Calculated properties

Fr2MnCl4 (I4/mmm, tetragonal) was studied in r2SCAN, where its largest on-site spin moment equals 4.478 μ_B.
Within PBEsol, a Sn_Ni center in InNiO3 (R3c, rhombohedral) (1 in 8) is found to have a largest on-site spin moment of 1.189 μ_B.
the FeBi2SnO6 (010) surface (P2_1/c, monoclinic) (6.0 Å film) was studied in r2SCAN, where its largest on-site spin moment equals 3.429 μ_B.
Within optB88-vdW, MnNiF6 (R-3, rhombohedral) is found to have a largest on-site spin moment of 2.712 μ_B.
Within PBEsol, RbGdSe2 (R-3m, rhombohedral) is found to have a largest on-site spin moment of 6.939 μ_B.
Within HSE06, RbAmO2F2 (R-3m, rhombohedral) is found to have a largest on-site spin moment of 3.515 μ_B.
CuMnGaS3 (P1, triclinic) was studied in N12, where its largest on-site spin moment equals 4.101 μ_B.
trirutile Ta2VO6 was studied in r2SCAN+D3(BJ)-ATM (remark: not the ground state), where its largest on-site spin moment equals 2.215 μ_B.
ferrous pyrophosphate (C2/m, monoclinic) was studied in HSE12s, where its largest on-site spin moment equals 3.746 μ_B.
Within BEEF-vdW, the (100) surface of InMnF3 (Ama2) (4.1 Å film) (remark: not the ground state) is found to have a largest on-site spin moment of 4.498 μ_B.
The (010) surface of VNb2TaO8 (Imm2) (6.8 Å film) was studied in HSE06 (remark: not the ground state), where its largest on-site spin moment equals 2.247 μ_B.
the cerium sulfide iodide (001) surface (Pbca, orthorhombic) (3.7 Å film) was studied in optPBE-vdW, where its largest on-site spin moment equals 0.988 μ_B.